Simulation summary

Formula & Symmetry & System & Functional & Result & measured \\
\hline
MoCo₂ & Fd3̄m & - & PBEsol & DOS within ~0.2 eV of EF 1.645 states/eV per atom; spin polarization near the Fermi level -28.98 %; largest atomic spin magnetic moment 0.722 μ_B & - \\
zinc-blende aluminium phosphide & - & with the lattice vectors of GaP & PBEsol & average high-frequency dielectric constant 8.298; isotropically averaged refractive index n(λ → ∞) 2.881; optical birefringence (extraordinary minus ordinary) 0.000 & unstrained AlP (zinc-blende, F-43m): electronic permittivity 7.5; unstrained AlP (zincblende, F-43m): refractive index 3 (at 500 nm) \\